A surface Ru atom (bonded to 4 H and 9 Ru; 0.1 Å above the adsorbate-free surface's top heavy atom) beside intact adsorbed CF on 1 ML H(fcc)/Ru(0001) (surface concentration Γ = 0.99 nm⁻²) was studied in r2SCAN+rVV10 (remark: at best metastable, as a reacted form is lower; a bond of the surface opens), where its Ru-H bond length (min) equals 1.59 Å, its max. Ru-H bond distance equals 1.82 Å, its Ru-Ru bond length (min) equals 2.71 Å and its largest bonded Ru–Ru distance equals 2.75 Å.